At the r2SCAN meta-GGA level, Si substituting for Co at the coincidence interface of B20 CoSi(001) with TiN(001) (antisite atom replacing Co at its most open site, area per antisite 0.77 nm², 4:9 surface unit-cell matching, misorientation 0°, TiN ε = -2.4% / -2.4%) (remark: not checked against measurements; an idealized interface, with no sites tried inside the TiN; r2SCAN probably overstates its magnetism; the host has moments that may be an artifact; the interface was relaxed in a higher electronic state; the antisite atom relaxes over 1 Å off that site) shows an E_seg vs. substitutional solute in bulk CoSi (E_seg < 0: segregation favored) of -1.35 eV.